Simulation summary

r2SCAN run on Sc2GeSb2Se7 (space group P-3m1) (remark: doubtful: it includes the strain energy of another functional's geometry) finished: E_form = -0.9 eV atom⁻¹
PET-MAD-S 1.6 (machine-learned potential) run on ordered AlSb0.75As0.25 (space group P3m1) finished: E_form = -0.3 eV atom⁻¹
PBE run on Ge2ZrSiO6 (space group Pmm2) (remark: doubtful: it includes the strain energy of another functional's geometry) finished: E_form = -2.0 eV atom⁻¹
PET-OMat-S+D3(BJ) (machine-learned potential) run on Sc2GaAlN4 (space group P4/mmm) finished: E_form = -1.3 eV atom⁻¹
PET-OMat-S (machine-learned potential) run on RuCoPdNi (space group Pmmm) finished: E_form = 0.2 eV atom⁻¹
LDA run on PbZnSeTe (space group R3m) (remark: doubtful: it includes the strain energy of another functional's geometry) finished: E_form = -0.3 eV atom⁻¹
SCAN run on In2Al3As3Sb2 (space group R3m) (remark: doubtful: it includes the strain energy of another functional's geometry) finished: E_form = -0.3 eV atom⁻¹
PBE run on HfAgSi2 (space group P4/nmm) (remark: doubtful: it includes the strain energy of another functional's geometry) finished: E_form = -0.3 eV atom⁻¹
PBEsol run on WTeS6 (space group P4/mmm) finished: E_form = 0.4 eV atom⁻¹
PET-MAD-S 1.6+D3(BJ) (machine-learned potential) run on Bi2Sb2STe5 (space group Pm) finished: E_form = -0.2 eV atom⁻¹
optB88-vdW run on ZrSeTe, sheet (remark: doubtful: it includes the strain energy of another functional's geometry) finished: E_form = -1.1 eV atom⁻¹
PBEsol run on HgBa2CdO4 (space group P4/mmm) finished: E_form = -1.6 eV atom⁻¹
optB88-vdW run on MgGe2SnO5 (space group P3m1) (remark: doubtful: it includes the strain energy of another functional's geometry) finished: E_form = -1.5 eV atom⁻¹
PET-OMat-S (machine-learned potential) run on CsCu4S3 (space group P4/mmm) finished: E_form = -0.4 eV atom⁻¹
LAK run on TaSiC2 (space group P63mc) (remark: doubtful: it includes the strain energy of another functional's geometry) finished: E_form = 0.0 eV atom⁻¹
PBE run on SrAgNiP2 (space group I-4m2) (remark: doubtful: it includes the strain energy of another functional's geometry) finished: E_form = -0.5 eV atom⁻¹
PET-OMat-S (machine-learned potential) run on RuCoB (space group Fmmm) finished: E_form = -0.1 eV atom⁻¹
PBE run on Ga2InAs3 (space group Imm2) finished: E_form = -0.3 eV atom⁻¹
SevenNet-l3i5 (machine-learned potential) run on PtCoB2 (space group Pmn21) finished: E_form = -0.3 eV atom⁻¹
SevenNet-l3i5 (machine-learned potential) run on ZrWMo2N4 (space group P-3m1) finished: E_form = -0.6 eV atom⁻¹
LDA run on Sn3SiGe2N6 (space group C2/m) (remark: doubtful: it includes the strain energy of another functional's geometry) finished: E_form = -0.2 eV atom⁻¹
PET-MAD-S 1.6 (machine-learned potential) run on Zr2SiN4 (space group I-42d) finished: E_form = -1.6 eV atom⁻¹
PBE+D3(BJ) run on Au2Ga2Se3Te (space group P3m1) finished: E_form = -0.1 eV atom⁻¹
MACE-MPA-0 (machine-learned potential) run on FeCo2Ni4Ag (space group Pmm2) finished: E_form = 0.1 eV atom⁻¹